Relaxed structures from a DFT study of SiHBr3 adsorbed on Si-terminated Mo5Si3(110)

They can include metastable forms and reference structures, such as a clean host or a free molecule. Learned potentials proposed many of the starting structures, and made any amorphous part.

A slab (Br3HMo30Si25), relaxed in rev-vdW-DF2 with the first 21 atoms held:
59
Lattice="10.0396 0 0 -0.743 10.012 0 0 0 25" pbc="T T F"
Si 9.141 0.834 6
Si 7.344 2.503 6
Si 5.547 4.172 6
Si 3.75 5.84 6
Si 1.953 7.509 6
Si 0.156 9.178 6
Mo 6.842 0.161 7.01
Mo 1.4 1.508 7.01
Mo 3.248 3.498 7.01
Mo 7.846 4.845 7.01
Mo -0.346 6.835 7.01
Mo 4.251 8.183 7.01
Si 4.121 0.834 7.129
Si 0.527 4.172 7.129
Si 6.973 7.509 7.129
Mo 8.93 2.409 8.058
Mo 5.758 2.597 8.058
Mo 5.335 5.746 8.058
Mo 2.164 5.935 8.058
Mo 1.741 9.083 8.058
Mo 8.61 9.272 8.058
Mo 5.005 0.017 9.429
Si 0.774 0.834 9.366
Si 7.465 0.835 9.377
Mo 3.24 1.653 9.434
Mo 1.409 3.353 9.434
Si 3.866 4.164 9.39
Si 7.221 4.172 9.375
Mo -0.354 4.992 9.429
Mo 7.854 6.691 9.433
Si 0.28 7.506 9.377
Si 3.626 7.51 9.375
Mo 6.091 8.328 9.433
Mo 8.942 2.428 10.725
Mo 5.74 2.587 10.729
Mo 5.354 5.766 10.717
Mo 2.156 5.916 10.729
Mo 1.76 9.097 10.725
Mo 8.59 9.251 10.718
Mo 6.845 0.166 11.735
Mo 1.389 1.496 11.702
Mo 7.859 4.853 11.728
Mo -0.34 6.839 11.736
Mo 4.259 8.197 11.728
Si 4.127 0.829 11.836
Mo 3.249 3.499 11.807
Si 0.521 4.177 11.837
Si 6.974 7.511 11.855
Si 9.145 0.834 12.751
Si 7.345 2.508 12.761
Si 5.574 4.199 12.756
Si 3.776 5.869 12.756
Si 1.958 7.511 12.761
Si 0.156 9.182 12.751
H 2.898 3.119 13.869
Si 2.702 2.901 15.359
Br 3.256 0.797 15.772
Br 0.563 3.285 15.78
Br 4.001 4.303 16.477

A slab (Br3HMo30Si25), relaxed in rev-vdW-DF2 with the first 21 atoms held:
59
Lattice="10.0396 0 0 -0.743 10.012 0 0 0 25" pbc="T T F"
Si 9.141 0.834 6
Si 7.344 2.503 6
Si 5.547 4.172 6
Si 3.75 5.84 6
Si 1.953 7.509 6
Si 0.156 9.178 6
Mo 6.842 0.161 7.01
Mo 1.4 1.508 7.01
Mo 3.248 3.498 7.01
Mo 7.846 4.845 7.01
Mo -0.346 6.835 7.01
Mo 4.251 8.183 7.01
Si 4.121 0.834 7.129
Si 0.527 4.172 7.129
Si 6.973 7.509 7.129
Mo 8.93 2.409 8.058
Mo 5.758 2.597 8.058
Mo 5.335 5.746 8.058
Mo 2.164 5.935 8.058
Mo 1.741 9.083 8.058
Mo 8.61 9.272 8.058
Mo 5.006 0.01 9.411
Si 0.778 0.841 9.389
Si 7.463 0.841 9.377
Mo 3.234 1.657 9.44
Mo 1.413 3.35 9.445
Si 3.87 4.164 9.388
Si 7.221 4.168 9.376
Mo -0.361 4.995 9.411
Mo 7.854 6.691 9.431
Si 0.283 7.507 9.377
Si 3.623 7.508 9.375
Mo 6.09 8.329 9.43
Mo 8.956 2.409 10.738
Mo 5.733 2.603 10.736
Mo 5.348 5.76 10.726
Mo 2.167 5.906 10.734
Mo 1.737 9.105 10.737
Mo 8.594 9.257 10.723
Mo 6.838 0.153 11.722
Mo 7.848 4.851 11.723
Mo -0.352 6.831 11.724
Mo 4.259 8.195 11.719
Si 4.161 0.796 11.773
Mo 1.408 1.505 11.827
Mo 3.246 3.501 11.835
Si 0.469 4.223 11.778
Si 6.972 7.508 11.854
Si 7.339 2.5 12.749
Si 1.953 7.504 12.738
Si 9.116 0.805 12.775
Si 5.575 4.199 12.787
Si 3.779 5.879 12.776
Si 0.13 9.15 12.778
Br 2.168 2.701 14.241
H 5.096 1.563 14.386
Si 3.968 1.663 15.345
Br 2.528 9.692 16.009
Br 4.45 3.006 17.032

A slab (Br3HMo30Si25), relaxed in rev-vdW-DF2 with the first 21 atoms held:
59
Lattice="10.0396 0 0 -0.743 10.012 0 0 0 25" pbc="T T F"
Si 9.141 0.834 6
Si 7.344 2.503 6
Si 5.547 4.172 6
Si 3.75 5.84 6
Si 1.953 7.509 6
Si 0.156 9.178 6
Mo 6.842 0.161 7.01
Mo 1.4 1.508 7.01
Mo 3.248 3.498 7.01
Mo 7.846 4.845 7.01
Mo -0.346 6.835 7.01
Mo 4.251 8.183 7.01
Si 4.121 0.834 7.129
Si 0.527 4.172 7.129
Si 6.973 7.509 7.129
Mo 8.93 2.409 8.058
Mo 5.758 2.597 8.058
Mo 5.335 5.746 8.058
Mo 2.164 5.935 8.058
Mo 1.741 9.083 8.058
Mo 8.61 9.272 8.058
Mo 5.002 0.016 9.433
Si 0.776 0.836 9.377
Si 7.467 0.832 9.378
Mo 3.24 1.652 9.433
Mo 1.408 3.353 9.431
Si 3.87 4.172 9.376
Si 7.223 4.174 9.376
Mo -0.354 4.989 9.432
Mo 7.854 6.691 9.432
Si 0.28 7.506 9.376
Si 3.628 7.509 9.377
Mo 6.091 8.327 9.432
Mo 8.945 2.425 10.726
Mo 5.738 2.577 10.718
Mo 5.353 5.762 10.725
Mo 2.149 5.917 10.727
Mo 1.761 9.104 10.722
Mo 8.595 9.254 10.723
Mo 6.841 0.16 11.738
Mo 1.401 1.509 11.734
Mo 3.247 3.496 11.733
Mo 7.846 4.846 11.734
Mo -0.347 6.835 11.733
Mo 4.253 8.186 11.736
Si 0.528 4.171 11.846
Si 6.969 7.512 11.843
Si 4.12 0.835 11.855
Si 7.335 2.502 12.746
Si 9.141 0.83 12.756
Si 5.545 4.166 12.755
Si 3.753 5.842 12.756
Si 1.953 7.513 12.753
Si 0.16 9.179 12.754
Br 8.332 6.206 15.535
Br 1.553 4.612 15.621
Br 8.615 2.677 16.341
Si 9.575 4.666 16.538
H -0.345 5.002 17.974

A slab (Br3HMo30Si25), relaxed in rev-vdW-DF2 with the first 21 atoms held:
59
Lattice="10.0396 0 0 -0.743 10.012 0 0 0 25" pbc="T T F"
Si 9.141 0.834 6
Si 7.344 2.503 6
Si 5.547 4.172 6
Si 3.75 5.84 6
Si 1.953 7.509 6
Si 0.156 9.178 6
Mo 6.842 0.161 7.01
Mo 1.4 1.508 7.01
Mo 3.248 3.498 7.01
Mo 7.846 4.845 7.01
Mo -0.346 6.835 7.01
Mo 4.251 8.183 7.01
Si 4.121 0.834 7.129
Si 0.527 4.172 7.129
Si 6.973 7.509 7.129
Mo 8.93 2.409 8.058
Mo 5.758 2.597 8.058
Mo 5.335 5.746 8.058
Mo 2.164 5.935 8.058
Mo 1.741 9.083 8.058
Mo 8.61 9.272 8.058
Mo 5.003 0.017 9.431
Si 0.778 0.834 9.376
Si 7.466 0.833 9.377
Mo 3.241 1.652 9.432
Mo 1.408 3.353 9.432
Si 3.872 4.169 9.376
Si 7.223 4.172 9.378
Mo -0.354 4.99 9.432
Mo 7.854 6.691 9.433
Si 0.28 7.507 9.377
Si 3.625 7.512 9.376
Mo 6.092 8.327 9.433
Mo 8.947 2.425 10.723
Mo 5.743 2.58 10.726
Mo 5.354 5.768 10.718
Mo 2.149 5.916 10.725
Mo 1.758 9.1 10.727
Mo 8.591 9.251 10.722
Mo 6.841 0.16 11.734
Mo 1.4 1.509 11.733
Mo 3.248 3.498 11.734
Mo 7.846 4.846 11.738
Mo -0.349 6.834 11.736
Mo 4.254 8.184 11.733
Si 4.122 0.834 11.845
Si 0.524 4.175 11.843
Si 6.972 7.51 11.855
Si 5.547 4.18 12.747
Si 9.14 0.83 12.754
Si 7.348 2.503 12.756
Si 3.755 5.843 12.755
Si 1.951 7.505 12.756
Si 0.152 9.178 12.753
Br 1.945 2.912 15.531
Br 3.031 9.79 15.615
Br 5.484 2.889 16.342
Si 3.571 1.784 16.535
H 3.243 1.638 17.97
